Calculated properties

compound, space group, functional, calculated bandgap energy [eV]
CsSrP, P4/nmm, an optimally tuned hybrid with spin-orbit coupling, 2.28